Simulation summary

## amorphous Ga-Zn oxide (Ga:Zn = 1:5), O atom (bonded to 1 Ga and 3 Zn; 2.96 Å from the defect) at an O vacancy with one H 2.1 Å away (charge -1; as H on metal; the missing O was bonded to 1 Ga and 2 Zn; the metals nearest to the vacant site are Ga at 1.4 Å, Zn at 1.7 Å, Zn at 1.7 Å, Zn at 2.9 Å and Ga at 3.2 Å)
LAK on r2SCAN geometries results
remark: such values missed their lab check; a learned potential made the glass; metals trap two of the electrons, and in HSE06 such forms are almost never as stable as charge +1
¹⁷O QCC (C_Q): 2.56 MHz